{"compound": "the first transition state in the aqueous cleavage of the Si-Cl bond of Si(SiH3)3-Cl (a cluster model of silicon after a halogen's etch) by HF2⁻", "system": "3 further explicit waters, etchant at 1 mol/L, associative path; at this point: Si-F forms", "method": "ωB97M-V/SMD//B3LYP-D4", "bond order (Wiberg) of the Si–Cl linkage to the departing fragment": 0.61, "central Si atomic charge (IAO) [e]": 0.29, "IAO-derived partial atomic charge on the Cl being displaced [e]": -0.51, "Wiberg bond index (WBI) for the incipient Si–F bond": 0.17}